Q: What does HSE06 on r2SCAN geometries give for a Zn atom (bonded to 5 O; 3.96 Å from the defect) at an O vacancy holding one H (charge -1; as H on metal; the missing O was bonded to 1 Ga and 3 Zn; nearest metals Zn at 1.7 Å, Ga at 1.7 Å, Zn at 1.8 Å, Zn at 2.1 Å and Zn at 3.7 Å) in a-Ga-Zn-O (cation ratio Ga:Zn = 1:1) (remark: such values missed their lab check; a learned potential made the glass; it may ionize in a larger cell; metals trap two of the electrons)?
A: The zinc-67 quadrupolar coupling C_Q is -22.3 MHz.

Q: What does DFT (r2SCAN) give for As at the Mo Σ3 (112) symmetric tilt GB with [1-10] tilt axis (bcc) (Mo substitutional site, 1.4 Å off the boundary plane, 1 solute/0.73 nm²) (remark: this method missed its lab check)?
A: The impurity segregation energy with respect to the substitutional position in bulk Mo (negative = attractive) is -0.41 eV.

Task: estimate the r2SCAN with HSE06 band edges result for an Au-on-Mg substitution in MgZnO2 (Pmc21) (ordered alloy, under the most favorable growth conditions for the defect, Δμ_Au = 0 eV and Δμ_Mg = -4.85 eV relative to the elemental phases) (remark: the host itself is unstable; the chemical potentials are unsure; not checked against measurements).
Answer: defect formation energy at the valence band maximum (q = +1) 1.42 eV, defect formation energy at the valence band maximum (q = 0) 2.70 eV, defect formation energy at the valence band maximum (q = -1) 4.88 eV, defect formation energy at the valence band maximum (q = -2) 9.71 eV and E_form (EF at midgap) 2.70 eV

Task: estimate the DLPNO-CCSD(T)/CBS//B3LYP-D4 plus ωB97M-V/SMD solvation result for the aqueous reaction HCl + Cd(OH)(SeH)(H2O)2 → CdCl(OH)(H2O)2 + SeH2 (undissociated molecules at 1 mol/L in pure water, no explicit solvent) (remark: checked against only a few measurements).
Answer: reaction free energy at 25 °C -26.8 kJ mol⁻¹

Q: What does RPBE on r2SCAN geometries give for Be_i migration in ZrN (Fm-3m) (remark: not checked against measurements)?
A: The 3D migration barrier is 1.24 eV and the transition-state solution energy of Be, highest saddle, vs. elemental bulk Be is 5.66 eV.

Task: estimate the HSE06 ΔSCF on r2SCAN geometries result for an O atom (neighbours Ga at 1.83 Å (which has 4 O), In at 2.11 Å (5 O), In at 2.13 Å (4 O); 2.59 Å from the defect) at an O vacancy holding one H (charge +1; as H on metal; the missing O was bonded to 3 In; nearest metals In at 2.0 Å, In at 2.1 Å, In at 2.4 Å, Ga at 3.1 Å and Zn at 3.3 Å) in amorphous In-Ga-Zn oxide (In:Ga:Zn = 2:3:1) (remark: not checked against measurements; a learned potential made the glass; without the cell's charged background, about 0.2 eV higher per unit of positive charge).
Answer: XPS chemical shift ΔEb of the O 1s level relative to its mean in the defect-free film -0.01 eV

Task: estimate the r2SCAN-D4//rev-vdW-DF2 result for solid Ce(C13H32N3Si2)2(C6H16NSi) (C13H32N3Si2 has SMILES CC(C)N=C([N-]C(C)C)N([Si](C)(C)C)[Si](C)(C)C, C6H16NSi has SMILES CC(C)[N-][Si](C)(C)C) (molecular crystal, space group P21/c, 4 formula units per primitive cell) (remark: the same calculation in rev-vdW-DF2 missed its lab check on differences between like compounds).
Answer: static sublimation energy without vibrational contributions 151.9 kJ mol⁻¹, heat of sublimation at 298 K (approximated as static energy − 2RT) 146.9 kJ mol⁻¹ and D4 dispersion contribution to the static sublimation energy 122.8 kJ mol⁻¹

Task: estimate the r2SCAN on HSE06 geometries result for Mg on In's site next to P on In's site in zinc-blende InP (F-43m) (charge 0, spin 1/2, about C1 symmetry, nucleus: P with 3 P at 2.23 to 2.27 Å, part of the defect, 2.64 Å from the atom with the most spin).
Answer: Voronoi spin population of the atom 0.175 electrons